DFT results

With optB88-vdW//rev-vdW-DF2, we obtain for an adlayer of CO on Mo(110) (1.12 nm² cell) an average E_ads at 0.9 adsorbates/nm², negative for exothermic adsorption of -1.89 eV, an average E_ads at 3.6 adsorbates/nm², negative for exothermic adsorption of -1.97 eV, an average E_ads at 5.3 adsorbates/nm², negative for exothermic adsorption of -1.88 eV, an average E_ads at 7.1 adsorbates/nm², negative for exothermic adsorption of -1.84 eV, an average E_ads at 8.9 adsorbates/nm², negative for exothermic adsorption of -1.80 eV and an average E_ads at 10.7 adsorbates/nm², negative for exothermic adsorption of -1.78 eV.